compound, case, functional, remark, "(+1/-1) transition level below the conduction band minimum (most stable site for each charge state, hydride only for charge -1) [eV]", EC − ε(+1/-1) with each charge state at its lowest-energy site [eV]
H_i in a-InGaZnO₄, "168-atom cell, configuration 4", HSE06 hybrid DFT, a learned potential made the glass; not checked against measurements; the RPA puts such levels lower in energy, -0.89, -0.60